Simulation summary

DFT (PBE) gives Co2ZrSi2 (I4/mmm) a density of states within about 0.2 eV of the Fermi level of 0.500 states/eV per atom.

PBE+D3(BJ) predicts that hexagonal As1 Hg6 P1 (P$\bar{6}$m2) (in the Hg$_{6}$PSb lattice) has a mean distance to the nearest neighbour of 3.033 Å and a mean distance from the As site to its 6 nearest neighbours of 3.061 Å.

r2SCAN meta-GGA gives tetragonal F5 K3 Ni1 (P4/mbm) a largest spin moment on one atom of 1.720 μB.

DFT (PBEsol) gives cubic Ga1 In3 Sb4 (P$\bar{4}$3m) a bulk modulus of 45 GPa.